Simulation summary

crystal; space group; case; method; remark; result
SrPbF₄; #166; -; DFT-PBE; -; calculated band gap 4.6 eV
SrS; -; (001) film, about 9 Å thick; PBE+D3(BJ); -; electron affinity 2.0 eV
CdZn₂O₃; #186; As-for-O substitution (AsO) (next to 3 Cd and 1 Zn), site fraction 1/18; LAK; doubtful: the moment doesn't fit the electron count, so bands are partly filled on this k-mesh; "net spin moment of the cell 1.11 μB; largest spin moment on one atom 0.380 μB"
CdZnTe2; P3m1; -; HSE06@PBE; -; "calculated widest gap near the Fermi level 1.575 eV; calculated gap between filled and empty levels 1.575 eV"